Relaxed structures from a DFT study of an O vacancy near the interface of orthorhombic HfO2(100) on amorphous Al2O3

They can include metastable forms and reference structures, such as a clean host or a free molecule. Learned potentials proposed many of the starting structures, and made any amorphous part.

A periodic cell (Al108Hf100O361, charge -1, net moment 1 μB), relaxed in HSE06:
569
Lattice="11.312 11.2991 0 -11.2096 11.2991 0 0 0 24.4026" pbc="T T T"
O 7.149 15.262 0.035
O -7.648 8.158 0.111
O 3.626 8.155 0.132
O -3.772 8.678 0.111
O 7.485 8.69 0.117
O -6.768 10.744 0.091
O 4.49 10.742 0.094
O -5.025 12.897 0.11
O 6.237 12.898 0.086
O -4.119 15.254 0.07
O 1.391 3.412 0.166
O -2.662 6.105 0.164
O 1.434 14.702 0.156
O 4.734 15.782 0.228
O -2.618 17.403 0.159
O -6.517 15.795 0.278
O -1.209 10.05 0.375
O 10.057 10.059 0.363
O -0.163 6.471 0.53
O -9.436 10.97 0.519
O 1.82 10.962 0.525
O -2.263 13.488 0.488
O 9.006 13.494 0.481
O -0.111 17.761 0.512
Hf -4.862 11.07 0.946
Hf 6.407 11.074 0.94
Hf -2.424 4.248 1.137
Hf 4.145 6.385 1.089
Hf -9.298 12.969 1.127
Hf 1.956 12.963 1.122
Hf -2.367 15.554 1.135
Hf 4.19 17.675 1.052
Hf -0.188 8.333 1.23
Hf -0.143 19.632 1.202
Hf 1.078 5.079 1.427
Hf 1.13 16.371 1.412
Hf -3.729 7.203 1.501
Hf -8.012 9.706 1.463
Hf 3.251 9.707 1.475
Hf -1.367 11.924 1.548
Hf 9.901 11.932 1.543
Hf -5.681 14.332 1.491
Hf 5.578 14.337 1.455
Hf -3.673 18.524 1.517
O -7.436 13.127 1.828
O 3.82 13.117 1.81
O 8.155 10.935 1.943
O -3.113 10.909 1.967
O -0.652 4.052 2.076
O 1.554 8.567 2.085
O -0.604 15.344 2.08
O 1.597 19.871 2.066
O -5.352 6.171 2.225
O -1.79 19.224 2.339
O 5.878 6.27 2.352
O -1.83 7.914 2.406
O 0.442 1.166 2.478
O 2.811 5.649 2.537
O -6.167 10.189 2.456
O 5.096 10.193 2.457
O 0.485 12.45 2.478
O 7.351 14.722 2.539
O 2.866 16.929 2.507
O -3.901 14.721 2.575
O -7.399 7.977 2.719
O -5.159 12.518 2.697
O 6.104 12.523 2.674
O 1.639 3.408 2.772
O -2.916 5.659 2.78
O 3.865 7.985 2.762
O -0.705 10.235 2.839
O 1.686 14.69 2.761
O -2.863 16.961 2.768
O -0.653 21.551 2.833
O 0.408 6.383 3.122
O -4.164 8.519 3.113
O 7.108 8.562 3.094
O -8.595 10.901 3.127
O 2.662 10.907 3.126
O 0.471 17.675 3.097
O -1.83 13.054 3.217
O 9.439 13.087 3.201
O 4.94 15.233 3.222
O -6.309 15.279 3.244
Hf -2.474 9.626 3.692
Hf 8.8 9.631 3.701
Hf -6.867 11.94 3.724
Hf 4.399 11.947 3.703
Hf -0.137 2.892 3.763
Hf -4.677 5.116 3.845
Hf 2.136 7.398 3.806
Hf -0.091 14.18 3.766
Hf 2.172 18.71 3.775
Hf -4.579 16.416 3.865
Hf 3.072 4.087 4.131
Hf -1.401 6.34 4.072
Hf -5.938 8.619 4.087
Hf 5.352 8.64 4.104
Hf -10.442 10.849 4.101
Hf 0.822 10.855 4.098
Hf -3.666 13.128 4.088
Hf 7.6 13.15 4.059
Hf 3.123 15.37 4.102
Hf -1.328 17.629 4.066
O -3.561 11.065 4.632
O 7.739 11.123 4.609
O -8.031 13.32 4.626
O 3.224 13.311 4.621
O -1.288 4.318 4.661
O -5.815 6.581 4.702
O 0.986 8.828 4.671
O -1.227 15.586 4.674
O 1.038 20.133 4.653
O 5.735 6.654 4.983
O -1.892 19.387 4.952
O 0.164 1.296 5.11
O 2.409 5.821 5.137
O -2.071 8.082 5.07
O -6.576 10.365 5.102
O 4.682 10.368 5.084
O 0.212 12.585 5.112
O 2.477 17.114 5.108
O -4.284 14.835 5.19
O 6.97 14.842 5.171
O 5.832 12.612 5.329
O -3.071 17.097 5.35
O 1.31 3.543 5.388
O -3.19 5.815 5.361
O -7.699 8.089 5.359
O 3.628 8.052 5.382
O -0.925 10.33 5.403
O 10.337 10.345 5.406
O -5.423 12.608 5.354
O 1.364 14.834 5.384
O 6.709 8.948 5.732
O -0.184 6.551 5.818
O -4.67 8.827 5.81
O 2.088 11.05 5.832
O -9.169 11.063 5.834
O -2.408 13.319 5.832
O 8.863 13.344 5.819
O 4.374 15.582 5.84
O -0.101 17.829 5.798
O -6.902 15.594 5.854
Hf -2.544 4.074 6.395
Hf -0.305 8.596 6.382
Hf -4.791 10.868 6.379
Hf 6.506 10.892 6.353
Hf -9.258 13.087 6.387
Hf 1.997 13.078 6.384
Hf -2.513 15.376 6.406
Hf 4.258 17.635 6.388
Hf -0.305 19.868 6.37
Hf 4.315 6.332 6.529
Hf 0.985 5.129 6.719
Hf -3.537 7.39 6.705
Hf -8.04 9.641 6.731
Hf 3.238 9.63 6.719
Hf -1.275 11.903 6.714
Hf 9.997 11.919 6.701
Hf -5.721 14.198 6.748
Hf 5.523 14.161 6.731
Hf 1.008 16.411 6.719
Hf -3.845 18.556 6.677
O -0.722 3.97 7.295
O -5.213 6.228 7.255
O 1.502 8.54 7.297
O -2.983 10.761 7.3
O 8.29 10.82 7.305
O -7.443 13 7.289
O 3.815 13.003 7.288
O -0.698 15.277 7.313
O 1.562 19.822 7.281
O 0.466 1.114 7.719
O 2.748 5.624 7.749
O -1.768 7.92 7.747
O 5.042 10.148 7.734
O 0.514 12.405 7.713
O 7.293 14.698 7.746
O 2.78 16.93 7.695
O -1.713 19.193 7.74
O -6.234 10.152 7.773
O -3.925 14.63 7.801
O 1.605 3.368 8.026
O -2.848 5.642 7.969
O -7.383 7.903 7.976
O 3.796 7.924 8.017
O -0.651 10.152 8
O -5.09 12.416 8.007
O 6.168 12.437 8.001
O 1.65 14.659 8.026
O -2.908 16.962 7.955
O -0.591 21.454 7.981
O 0.377 6.248 8.449
O 7.184 8.466 8.426
O -4.109 8.468 8.458
O -8.575 10.743 8.493
O 2.69 10.749 8.481
O -1.823 13.01 8.491
O 9.43 13.061 8.474
O -6.33 15.191 8.522
O 4.943 15.256 8.479
O 0.432 17.534 8.454
Hf -0.195 2.843 9.018
Hf -4.662 5.118 8.991
Hf 2.082 7.341 9.016
Hf 8.837 9.638 8.995
Hf -2.438 9.664 9.047
Hf 4.424 11.843 9.011
Hf -6.844 11.865 9.01
Hf -0.154 14.139 9.025
Hf -4.648 16.374 8.996
Hf 2.148 18.64 8.973
Hf -1.425 6.352 9.339
Hf 5.382 8.469 9.294
Hf -10.443 10.76 9.28
Hf 0.828 10.764 9.278
Hf 3.138 15.277 9.342
Hf -1.414 17.673 9.281
Hf 3.066 3.983 9.366
Hf -5.904 8.527 9.383
Hf -3.638 13.116 9.406
Hf 7.628 13.111 9.396
O 5.302 6.445 9.771
O -5.914 6.486 9.82
O 0.919 8.765 9.917
O 7.696 11.088 9.943
O -8.043 13.232 9.915
O 3.24 13.236 9.913
O 0.988 20.054 9.904
O -1.236 4.33 9.986
O -3.58 11.09 9.962
O -1.214 15.621 9.963
O 2.484 17.003 10.22
O 0.184 1.184 10.284
O 2.393 5.701 10.258
O 0.246 12.482 10.281
O 7.023 14.853 10.338
O -2.01 8.082 10.399
O -4.261 14.84 10.374
O -1.958 19.38 10.388
O -3.24 5.841 10.521
O -6.545 10.288 10.482
O 4.721 10.274 10.452
O -3.196 17.14 10.511
O -7.756 8.017 10.634
O 3.49 8.002 10.648
O -0.998 10.382 10.6
O 10.276 10.37 10.585
O 1.294 3.448 10.697
O -5.506 12.609 10.676
O 5.766 12.607 10.664
O 1.344 14.753 10.684
O -4.547 8.834 11.01
O 6.713 8.815 10.973
O 8.89 13.307 11.15
O -0.202 6.582 11.177
O -9.174 10.869 11.179
O 2.097 10.876 11.17
O -2.362 13.31 11.153
O -6.898 15.517 11.22
O 4.379 15.511 11.205
O -0.153 17.878 11.152
Hf -9.342 12.843 11.496
Hf 1.922 12.851 11.486
Hf -2.673 4.124 11.624
Hf 4.06 6.249 11.613
Hf -0.261 8.707 11.629
Hf 6.488 10.777 11.637
Hf -2.619 15.437 11.618
Hf 4.128 17.544 11.598
Hf -0.205 19.993 11.609
Hf -4.782 10.8 11.673
Hf 0.793 5.024 11.877
Hf -3.432 7.37 11.941
Hf 0.841 16.334 11.856
Hf -3.379 18.672 11.92
Hf -7.892 9.499 12.083
Hf 3.382 9.496 12.066
Hf -1.242 11.902 12.142
Hf 10.02 11.889 12.126
Hf -5.877 14.025 12.165
Hf 5.376 14.006 12.163
O -5.387 6.766 12.338
O 5.868 6.768 12.315
O -0.863 4.08 12.635
O 8.389 10.61 12.649
O -0.804 15.385 12.625
O 2.347 5.886 12.73
O -2.874 10.623 12.67
O -7.808 13.257 12.719
O 3.453 13.255 12.719
O 2.399 17.191 12.706
O 1.48 8.491 12.765
O 1.534 19.789 12.76
O 0.392 1.61 12.901
O 0.45 12.917 12.897
O -4.122 14.677 12.946
O 7.133 14.668 12.939
O -2.964 5.669 13.074
O -1.628 8.047 13.103
O 5.19 9.754 13.146
O -0.208 10.3 13.085
O 6.143 12.199 13.149
O -2.909 16.973 13.066
O -1.572 19.341 13.089
O -0.163 21.592 13.078
O -6.08 9.775 13.164
O -5.113 12.218 13.169
O -7.464 7.676 13.397
O 3.795 7.673 13.401
O -3.909 8.207 13.815
O 7.357 8.2 13.802
O -1.869 1.929 13.887
Al -0.337 2.94 13.919
O 1.358 3.845 13.878
Al -5.663 7.745 13.874
Al 5.601 7.751 13.858
O -8.416 10.399 13.869
O 2.855 10.395 13.86
O -1.811 13.235 13.891
Al -0.279 14.251 13.914
O 1.415 15.146 13.88
Al 2.094 7.132 14.024
Al -2.626 9.465 14.045
Al 8.643 9.46 14.028
Al 2.146 18.43 14.013
Al 2.934 14.17 14.148
O -6.808 15.065 14.116
O 4.454 15.066 14.108
Al 1.188 9.873 14.157
Al -8.327 14.169 14.15
Al 1.228 21.171 14.157
Al -3.314 14.005 14.334
Al 7.945 14.003 14.331
O 0.308 6.334 14.444
O 0.363 17.635 14.43
Al -3.603 5.704 14.716
Al -1.125 7.322 14.709
Al -3.554 17.008 14.704
Al -1.075 18.616 14.695
O -5.352 6.046 14.79
O 5.907 6.048 14.778
Al -4.841 11.627 14.794
Al 6.422 11.618 14.776
Al -7.069 9.914 14.969
Al 4.195 9.906 14.963
Al 4.459 5.132 15.181
O -3.514 10.509 15.232
O 7.753 10.505 15.214
Al 4.507 16.429 15.177
O 2.747 5.785 15.343
O 1.569 8.391 15.266
O 2.797 17.086 15.333
O 1.622 19.688 15.261
O -3.193 4.108 15.399
Al 0.966 4.927 15.377
O -1.27 9.014 15.373
O -3.145 15.415 15.393
Al 1.019 16.232 15.37
O -1.216 20.306 15.362
O -6.026 8.484 15.465
O 5.24 8.482 15.457
O -4.244 13.101 15.468
O 7.009 13.095 15.456
O -8.885 13.393 15.526
O 2.395 13.387 15.525
O -0.492 3.829 15.568
O -10.501 10.937 15.6
O 0.767 10.938 15.6
O -0.442 15.14 15.56
O -2.376 6.569 15.71
O -2.32 17.863 15.704
O -6.218 11.284 15.771
O 5.05 11.274 15.762
O -8.043 9.914 16.495
O 3.22 9.912 16.489
Al -9.572 12.195 16.484
Al 1.709 12.189 16.481
Al -0.245 21.217 16.549
Al -1.919 3.953 16.643
Al -0.29 9.925 16.553
Al -1.87 15.271 16.632
O 4.426 4.863 16.938
Al 2.202 8.613 16.919
Al -3.087 10.263 16.925
Al 8.171 10.258 16.909
O 4.471 16.158 16.932
Al 2.251 19.911 16.915
Al -5.175 8.111 16.969
Al 6.086 8.106 16.962
Al 7.34 13.274 17.148
O 1.154 5.212 17.202
Al -3.914 13.284 17.158
O 1.202 16.514 17.197
O -2.226 2.301 17.272
O -3.44 8.592 17.296
O 7.82 8.588 17.285
O -2.166 13.615 17.256
Al 2.907 5.646 17.447
O -4.641 6.431 17.414
O 9.766 10.844 17.41
O -1.487 10.856 17.418
Al 2.955 16.943 17.445
O -4.589 17.729 17.413
Al -6.935 10.969 17.458
Al 4.334 10.96 17.453
Al -2.736 6.853 17.633
Al -2.687 18.151 17.624
O 0.452 1.373 17.733
O 3.086 7.364 17.744
O -3.942 11.595 17.731
O 7.303 11.583 17.714
O 0.521 12.677 17.725
O 3.133 18.661 17.742
O 0.719 9.149 17.785
O 2.841 11.944 17.832
O -8.43 11.952 17.828
O 0.765 20.442 17.781
O -5.936 9.391 17.895
O 5.323 9.381 17.891
O -4.789 14.508 17.888
O 6.465 14.5 17.881
Al -5.298 16.14 17.904
Al 5.96 16.135 17.891
O -2.291 5.059 17.966
O -2.247 16.36 17.968
O -0.978 7.146 18.229
Al -1.141 12.49 18.188
Al 10.102 12.466 18.22
O -0.932 18.441 18.232
Al 0.207 5.845 18.566
Al 0.254 17.139 18.566
O -6.178 11.591 18.988
O 5.083 11.569 18.995
Al -9.576 12.401 19.142
Al 1.689 12.391 19.143
O 3.096 5.344 19.277
Al 0.041 8.325 19.28
O 3.141 16.637 19.272
Al 0.088 19.62 19.275
Al -4.344 11.412 19.444
Al 6.923 11.407 19.433
O 1.208 6.991 19.461
O 1.254 18.285 19.461
Al -6.284 9.211 19.582
Al 4.981 9.216 19.581
O 1.668 2.856 19.718
O -3.31 6.789 19.707
Al 3.046 7.234 19.732
O -1.066 13.408 19.748
O 1.712 14.145 19.716
O -5.383 16.232 19.671
O 5.873 16.229 19.655
O -3.269 18.086 19.722
Al 3.093 18.53 19.727
O -1.106 2.129 19.758
O -0.452 4.744 19.768
O -6.293 7.47 19.841
O -8.059 9.185 19.81
O 3.204 9.186 19.814
O -0.408 16.033 19.765
Al -2.258 5.138 19.943
O 4.968 7.475 19.855
O -10.734 11.158 19.948
Al -2.214 16.436 19.946
O 0.525 11.152 19.951
O -2.483 11.476 20.009
O 8.809 11.493 19.953
O -1.474 8.881 20.121
O -1.428 20.179 20.121
Al 3.04 3.889 20.228
Al 3.087 15.178 20.217
O -3.184 3.703 20.296
Al -4.985 6.448 20.321
Al 6.27 6.451 20.348
O -4.867 9.986 20.34
O 6.412 9.98 20.338
O 6.829 12.922 20.342
O -6.782 14.136 20.322
O 4.477 14.125 20.303
O -3.129 14.997 20.31
Al 0.084 3.211 20.395
Al -6.784 12.385 20.427
Al 4.474 12.375 20.425
O -4.444 12.929 20.353
Al 0.125 14.496 20.388
O -8.467 11.867 20.489
O 2.792 11.861 20.494
Al -4.968 14.678 20.477
Al 6.292 14.672 20.452
Al -1.051 10.563 20.646
Al 10.217 10.561 20.638
Al -2.655 13.272 20.622
Al 8.614 13.285 20.611
Al -9.213 10.222 20.722
Al 2.047 10.216 20.73
O 0.866 20.226 20.948
O 0.818 8.921 20.959
Al -2.39 7.681 21.132
Al -2.344 18.979 21.134
O -1.98 5.983 21.559
O -1.933 17.281 21.564
O 3.022 7.168 21.799
O 3.072 18.465 21.782
O 2.513 4.298 21.924
O 5.032 11.601 21.945
O 2.558 15.589 21.912
O -3.548 8.701 22.027
O 7.707 8.688 22.036
O -6.23 11.612 21.95
O 0.218 2.767 22.101
O -4.874 6.249 22.058
Al -4.959 10.273 22.091
Al 6.305 10.261 22.09
O 0.262 14.056 22.096
O -4.848 17.546 22.091
O -5.009 14.817 22.291
O 6.244 14.815 22.263
O 0.471 6.337 22.441
Al 0.28 8.093 22.397
O -8.493 10.082 22.398
O 2.767 10.077 22.407
O -0.998 10.551 22.397
O 10.257 10.558 22.386
O -2.508 13.363 22.39
O 8.756 13.369 22.38
O 0.518 17.639 22.423
Al 0.329 19.394 22.385
O -5.988 8.876 22.535
Al 2.132 5.897 22.649
O 5.275 8.87 22.552
Al 2.177 17.193 22.628
Al -7.687 8.537 22.789
Al 3.575 8.535 22.806
Al 1.786 2.99 22.903
O -1.431 7.977 22.88
Al 1.835 14.282 22.894
O -1.378 19.28 22.883
Al -4.699 7.767 23.097
Al 6.562 7.763 23.125
Al 3.686 11.45 23.101
Al -7.579 11.454 23.101
Al -1.237 5.999 23.287
Al -1.188 17.299 23.288
Al -1.113 2.481 23.4
Al -2.446 9.564 23.391
Al 8.814 9.57 23.39
O -3.86 10.851 23.383
O 7.406 10.853 23.369
O -8.478 12.919 23.394
O 2.777 12.91 23.389
Al -3.944 13.788 23.393
Al -1.062 13.773 23.403
Al 7.31 13.794 23.366
Al -5.179 16.271 23.418
Al 6.079 16.275 23.386
O -1.254 4.229 23.768
O 0.822 8.912 23.824
Al 0.266 10.655 23.798
O -1.205 15.522 23.769
O 0.877 20.221 23.804
Al 0.318 21.963 23.787
O -0.141 1.118 24.207
O -0.096 12.411 24.215
O -5.363 6.671 24.314
O 2.481 17.125 24.35
O 2.439 5.834 24.373
O 5.921 6.663 24.369
